DFT results

formula	space group	case	method	result
trigonal In2SnTe3	P-3m1, no. 164	spin-orbit: if heavy	Eliashberg theory (on r2SCAN's linear response, with PBEsol's spin-orbit correction)	superconducting critical temperature Tc from the isotropic Eliashberg equations 4.7 K; superconducting transition temperature from anisotropic Eliashberg theory in r2SCAN, including any correction for spin-orbit coupling 4.7 K; electron-phonon coupling constant 0.94; ω_log (r2SCAN, with any SOC correction) 7.6 meV; Sommerfeld constant from r2SCAN with any spin-orbit coupling correction included 12.29 mJ/(mol K²); defect-free London length λL calculated with r2SCAN, including the spin-orbit correction if any 65 nm
Zr2InN	P63/mmc	-	isotropic Eliashberg theory in r2SCAN	superconducting critical temperature Tc from the isotropic Eliashberg equations 0.5 K
tetragonal TiNb4MoSn2	P-4m2, no. 115	-	isotropic Eliashberg theory in r2SCAN	superconducting critical temperature Tc from the isotropic Eliashberg equations 23.7 K
tetragonal NbV2Si	P42/mmc, no. 131	-	isotropic Eliashberg theory in r2SCAN	superconducting critical temperature Tc from the isotropic Eliashberg equations 16.8 K
orthorhombic ScIn2S4	Cmmm, no. 65	-	isotropic Eliashberg theory in r2SCAN	superconducting critical temperature Tc from the isotropic Eliashberg equations 0.1 K
In3S4	C2/m	spin-orbit: if heavy	isotropic Eliashberg theory in r2SCAN	superconducting critical temperature Tc from the isotropic Eliashberg equations 3.0 K
rhombohedral HfZrN2	R-3m, no. 166	spin-orbit: if heavy	Eliashberg theory (on r2SCAN's linear response, with PBEsol's spin-orbit correction)	superconducting critical temperature Tc from the isotropic Eliashberg equations 12.8 K; superconducting transition temperature from anisotropic Eliashberg theory in r2SCAN, including any correction for spin-orbit coupling 13.5 K; electron-phonon coupling constant 0.88; ω_log (r2SCAN, with any SOC correction) 25.8 meV; Sommerfeld constant from r2SCAN with any spin-orbit coupling correction included 5.49 mJ/(mol K²); defect-free London length λL calculated with r2SCAN, including the spin-orbit correction if any 35 nm
cubic VW3	Pm-3n, no. 223	spin-orbit: if heavy	Eliashberg theory (on r2SCAN's linear response, with PBEsol's spin-orbit correction)	superconducting critical temperature Tc from the isotropic Eliashberg equations 1.8 K; superconducting transition temperature from anisotropic Eliashberg theory in r2SCAN, including any correction for spin-orbit coupling 2.1 K; electron-phonon coupling constant 0.53; ω_log (r2SCAN, with any SOC correction) 18.1 meV; Sommerfeld constant from r2SCAN with any spin-orbit coupling correction included 13.14 mJ/(mol K²); defect-free London length λL calculated with r2SCAN, including the spin-orbit correction if any 75 nm
hexagonal Sr4CdSi7	P-6m2, no. 187	spin-orbit: if heavy	isotropic Eliashberg theory in r2SCAN	superconducting critical temperature Tc from the isotropic Eliashberg equations 7.9 K